r²SCAN+rVV10 predicts that pseudomorphic V on Cu(111) (1 monolayer) has a work function, φ of 5.78 eV, a min. distance, first deposited layer to substrate copper atoms of 2.64 Å, a Bader partial charge per atom in the first layer of 0.22 e, a magnitude of the Hirshfeld spin population N↑ − N↓ per atom in the top layer of 0.00 μB and a first moment of the top layer's d-projected DOS relative to E_F of 0.56 eV.
RPBE at r²SCAN's lattice predicts that the Si–Li complex (Si_Ga–Li_Zn) in monoclinic InGaZnO4 in P2/m, #10 (Ga/Zn row ordering, q = 0, point group C1) has a mean Si–O distance (defect Si to 4 O neighbours) of 1.679 Å.
rev-vdW-DF2 gives CH3NH* → CH3N* + H* on Al/Rh-terminated RhAl(110) a d_TS(N-H), breaking bond of 1.38 Å, an absolute value of the transition-state imaginary frequency, frozen slab of 1168 1/cm, a net charge on the adsorbate at the saddle point (Bader partitioning) of -1.03 e and a change in forward activation energy on including zero-point energy of -0.21 eV.
transition-state theory on r²SCAN+rVV10 gives the reaction Ru(tmm)(CO)3 → Ru(tmm)(CO)2* + CO (Ru(tmm)(CO)3 = tricarbonyl(trimethylenemethane)ruthenium) at a full inhibitor layer of benzenethiol (bound by PhSH + NH2* → C6H5S* + NH3; 3.4 per nm²), less one molecule per cell, on amorphous Si3N4 surface with 4.3 NH2 nm⁻² and 4.3 NH nm⁻² (1.16 nm² surface unit cell, gas-phase pressure of 10 Pa) (remark: not checked against measurements; an unconfirmed saddle; its edge-sharing tetrahedra may be unusually reactive; one patch of a glass that a learned potential made; the slab has a lower form; with estimated vibrations) a log10 of the site-normalized net reaction rate in s⁻¹ at 150 °C, with competing channels neglected of -20.8, a log10 of the site-normalized net reaction rate in s⁻¹ at 250 °C, with competing channels neglected of -16.9 and a log10 of the site-normalized net reaction rate in s⁻¹ at 350 °C, with competing channels neglected of -14.2.